DFT results

C1 Si6 Sn1 [I2_12_12_1] by GGA-PBEsol → electronic DOS in a window of about ±0.4 eV centered on the Fermi energy 0.090 states/eV per atom
HfWSi [Pnma], Ru substituting for Hf, 1 in 8 by r²SCAN → electronic DOS in a window of about ±0.4 eV centered on the Fermi energy 0.399 states/eV per atom
CoPTe [Pmn21] by GGA-PBEsol → electronic DOS in a window of about ±0.4 eV centered on the Fermi energy 0.288 states/eV per atom
TiWCN [P3], neutral Ti vacancy (site 1 of 3), 36-atom cell by r2SCAN+D3(BJ)-ATM+SOC → electronic DOS in a window of about ±0.4 eV centered on the Fermi energy 0.339 states/eV per atom
Hf2TiRu2NiGa2Al [Pm] by GGA-PBEsol → electronic DOS in a window of about ±0.4 eV centered on the Fermi energy 0.576 states/eV per atom, excess enthalpy over a mechanical mixture of Amm2 Ti3Ru2NiGa2Al and Amm2 Hf3Ru2NiGa2Al 11.09 meV/atom
Bi2Te3-type In2Te3, Na dopant on an In site, 1 in 14 by rVV10 → electronic DOS in a window of about ±0.4 eV centered on the Fermi energy 0.488 states/eV per atom
As1 S2 Y3 [Immm] by GGA-PBEsol → electronic DOS in a window of about ±0.4 eV centered on the Fermi energy 0.363 states/eV per atom
Ag1 Sr8 Zn1 [Cmmm] by GGA-PBEsol → electronic DOS in a window of about ±0.4 eV centered on the Fermi energy 1.089 states/eV per atom, polycrystalline shear modulus in the Voigt-Reuss-Hill approximation 10.28 GPa, E_Hill 25.60 GPa, largest normal-mode wavenumber at the simulation cell's Brillouin-zone center 116.2 cm^-1, excess enthalpy over a mechanical mixture of I4/mmm Sr4Zn and I4/mmm Sr4Ag 4.887 meV/atom, Hill-averaged Poisson ratio 0.244
BaMg5Al2 [Immm], Sr substituting for Ba, 25% Sr by r²SCAN → electronic DOS in a window of about ±0.4 eV centered on the Fermi energy 0.384 states/eV per atom
Pt2PdCu3 [P4/mmm], neutral Pd-on-Cu antisite (next to 4 Cu and 8 Pt), 54-atom cell by r²SCAN → electronic DOS in a window of about ±0.4 eV centered on the Fermi energy 0.951 states/eV per atom
Ge2 Hf2 Pt1 [C2/m], Fe dopant on a Pt site, 16.7% Fe by GGA-PBEsol → electronic DOS in a window of about ±0.4 eV centered on the Fermi energy 0.436 states/eV per atom
Mn2AuC [R-3m], Li substituting for Au, 14.3% Li by r²SCAN → electronic DOS in a window of about ±0.4 eV centered on the Fermi energy 0.376 states/eV per atom, spin polarization near E_F -45.83 %, total spin moment per cell 39.38 μB, highest spin magnetic moment among all atomic sites 2.965 μB
O1 Sc2 Sn2 Ti2 [I4/mmm], Cl dopant on an O site, 1 in 5 by HISS (remark: doubtful: the cells may differ in a second way, such as a distortion that only some of them made, so their differences needn't come from the stated change) → electronic DOS in a window of about ±0.4 eV centered on the Fermi energy 0.470 states/eV per atom
As3 Ge1 Te4 Y8 [R-3m], Se dopant on a Te site (site 1 of 2), 1 in 8 by r2SCAN+SOC → electronic DOS in a window of about ±0.4 eV centered on the Fermi energy 0.321 states/eV per atom
Ti2InN [P63/mmc], Pd substituting for Ti, 1 in 16 by HSE → electronic DOS in a window of about ±0.4 eV centered on the Fermi energy 0.358 states/eV per atom
C1 Ge8 Sn5 [Cm] by GGA-PBEsol → electronic DOS in a window of about ±0.4 eV centered on the Fermi energy 0.117 states/eV per atom
Gd2BiO2 [I4/mmm], Ta substituting for Gd, 25% Ta by vdW-DF-cx+U → electronic DOS in a window of about ±0.4 eV centered on the Fermi energy 0.333 states/eV per atom, spin polarization near E_F 8.56 %, total spin moment per cell 21.49 μB, highest spin magnetic moment among all atomic sites 6.883 μB
Pt2 S1 Se5 Ta1 [Cm] by LDA → electronic DOS in a window of about ±0.4 eV centered on the Fermi energy 0.447 states/eV per atom
Pd, W at a substitutional site, 1 in 27 by AM05 → electronic DOS in a window of about ±0.4 eV centered on the Fermi energy 1.419 states/eV per atom
S8 Sn3 V1 [R-3m], neutral S antisite on the Sn site, 24-atom cell by r²SCAN → electronic DOS in a window of about ±0.4 eV centered on the Fermi energy 0.144 states/eV per atom, spin polarization near E_F 43.49 %, total spin moment per cell 2 μB, highest spin magnetic moment among all atomic sites 1.680 μB
δ1-MoN, Sc dopant on a Mo site, 5.56% Sc by HSE12s → electronic DOS in a window of about ±0.4 eV centered on the Fermi energy 0.431 states/eV per atom
ordered BaIn2.5Ga1.5 [P-4m2] by r2SCAN+SOC → electronic DOS in a window of about ±0.4 eV centered on the Fermi energy 0.266 states/eV per atom
Cu2 Sb2 Sn1 Sr1 [P-3m1], P dopant on a Sb site, 1 in 8 by HISS → electronic DOS in a window of about ±0.4 eV centered on the Fermi energy 0.082 states/eV per atom
MgSc2InN [P4/mmm], neutral H interstitial, 30-atom cell by r2SCAN+D3(BJ)-ATM → electronic DOS in a window of about ±0.4 eV centered on the Fermi energy 0.220 states/eV per atom